DFT results

RbCuAsCl6 (C2); r²SCAN+rVV10; effective valence band density of states (300 K) 7.3e+20 cm^-3; separation of the two highest valence bands in the VBM spin channel 0.03 eV; splitting between the highest spin-up and highest spin-down valence states 0.08 eV